Calculated properties

Within DFT (PBEsol), B at the fcc Rh Σ9 (221)[1-10] symmetric tilt GB (one impurity atom per 0.87 nm²) (remark: the same calculation in r2SCAN missed its lab check) is found to have a solute binding energy at the most stable site relative to an interstitial site in bulk Rh, negative if bound of -1.26 eV.